DFT results

We ran GGA-PBE on Zr4CN3 (#221) (remark: doubtful) and found that its density of states within about 0.4 eV of the Fermi level is 0.297 states/eV per atom.

We ran PBE+D3(BJ) on a (11-20) slab of ordered Si0.5Ge0.25Sn0.25 (#160) (8.3-Å-thick slab passivated with hydrogen) and found that its ionization potential is 4.57 eV.

We ran GGA-PBE on the (010) surface of PdSe2 (Pa-3) (6.3 Å film) and found that its density of states within about 0.2 eV of the Fermi level is 0.269 states/eV per atom.

We ran rev-vdW-DF2 on a (001) slab of NaMgF3 (#62) (10.7 Å slab) and found that its ionization potential is 8.15 eV.

We ran B3LYP on Ga2AlPAs2 (#156) and found that its calculated widest gap near the Fermi level is 2.196 eV and its calculated gap between filled and empty levels is 2.196 eV.

We ran GGA-PBE on a (001) slab of vaesite (NiS2) (8.3 Å slab) and found that its work function is 4.68 eV.

We ran HSE06 on a (100) slab of Al2GaAs3 (#119) (6.0 Å slab) and found that its electron affinity is 4.83 eV.

When a (100) slab of Co2PtAl (#139) (9.1 Å slab) is calculated with LDA, the calculated band gap is 0.00 eV.